Simulation summary

* trigonal intermetallic CsPt₃In₄Ga₂ (P3m1, trigonal), (0001)-oriented surface: r2SCAN+rVV10 surface formation energy 0.43 J/m²
* tetragonal intermetallic Zr₂Ag₂Al (P4/mbm, tetragonal), (110)-oriented surface: r2SCAN surface formation energy 1.50 J/m²
* tetragonal Ra₂InSb₂F (P4₂/mcm, tetragonal), (110)-oriented surface: r2SCAN+rVV10 surface formation energy 0.58 J/m²
* monoclinic Cs₄Li₃MgSbTe₃ (C2/m, monoclinic): r2SCAN+rVV10 cell volume per atom 35.1 Å³ per atom
* monoclinic Li₄Mg₂Mn₂Sc₃AlO₁₂ (C2, monoclinic): r2SCAN+U maximum local magnetic moment 4.22 Bohr magnetons, μ0M 0.00 T, energetic preference for ferromagnetism over the lowest-lying alternative ordering -2 meV per magnetic atom
* cubic SrAcAlTiO₆ (F-43m, cubic): r2SCAN cell volume per atom 11.7 Å³ per atom
* hexagonal intermetallic BaAg₃₅ (P-6m2, hexagonal), (10-10)-oriented surface: r2SCAN surface formation energy 0.70 J/m²
* Bi2Ru2O7 (Fd-3m): PBEsol magnetic moment per atom 0.00 μ_B/atom
* trigonal platinum hafnium nitride (Pt₂Hf₇N₆) (P-3m1, trigonal): r2SCAN mass density 14.81 g cm⁻³, E_coh per atom 7.28 eV per atom, DOS(EF) 0.36 per eV per atom
* orthorhombic Cs₆Mg₅As₄S₂ (Ibam, orthorhombic), (100)-oriented surface: r2SCAN+rVV10 ionisation potential from a semi-local functional 1.83 eV, semilocal electron affinity χ = E_vac − EC -0.21 eV
* orthorhombic intermetallic Nd₂CuGa₃ (Imm2, orthorhombic): r2SCAN cell volume per atom 22.0 Å³ per atom
* CdBe4Te5 (P21), (100) surface: r2SCAN+rVV10 surface formation energy 0.47 J/m²
* orthorhombic BaZr₁₂C₉O₆ (Cmcm, orthorhombic): r2SCAN B0 139 GPa
* Cs2CaCl4 (I4/mmm): HSE06 calculated band gap 6.42 eV
* CuGa2Si4O12 (C2): r2SCAN+U+rVV10 calculated band gap 2.50 eV
* rhombohedral ordered K₀.₅Li₀.₅NbO₂ (R-3m, rhombohedral): r2SCAN magnetic moment per atom 0.00 μ_B/atom
* monoclinic nickel palladium phosphide (NiPdP₄) (P2/c, monoclinic): HSE06 calculated band gap 0.55 eV
* tetragonal barium ruthenium iridium arsenide (BaRuIrAs₂) (I-4m2, tetragonal), (001)-oriented surface: r2SCAN surface formation energy 0.66 J/m²
* β-ZnB₄O₇, gap: G0W0, wavelength: 193, thickness: 500: G₀W₀@r2SCAN calculated G₀W₀ quasiparticle gap to which the spectrum is aligned 8.90 eV
* Cs2NaAs (Cmcm), (311) surface: r2SCAN+rVV10 (remark: perhaps lowered by a distortion) surface formation energy 0.29 J/m²
* rhombohedral Ca₂GaSbO₆ (R3, rhombohedral): r2SCAN+rVV10 shear modulus of elasticity 64 GPa, Young's modulus of elasticity 168 GPa
* trigonal intermetallic Ni₂Ga₂Al (P-3m1, trigonal), (10-10)-oriented surface, spin-unpolarized: r2SCAN surface formation energy 1.73 J/m²
* cubic intermetallic LiThCu₄ (F-43m, cubic): r2SCAN B0 102 GPa
* cubic CsCuTeS₃ (P2₁3, cubic): r2SCAN+rVV10 mass density 3.81 g cm⁻³, energy above the lowest-energy combination of other phases 53 meV/atom, E_coh per atom 3.28 eV per atom